formula & case & theory & remark & E_seg vs. substitutional solute in bulk Rh (E_seg < 0: segregation favored) [eV] \\
\hline
sigma-5 (310)[001] symmetric tilt grain boundary in fcc Rh with Al impurity & Rh substitutional site, 2.3 Å off the boundary plane, 1 solute/0.91 nm² & r2SCAN meta-GGA & this method missed its lab check & -0.01 \\